Simulation summary

According to HSE06, MgZn3Te4 [P-43m] (remark: doubtful: it includes the strain energy of another functional's geometry) has an enthalpy of mixing ΔH_mix from the F-43m end members ZnTe and MgTe of 9.870 meV atom⁻¹.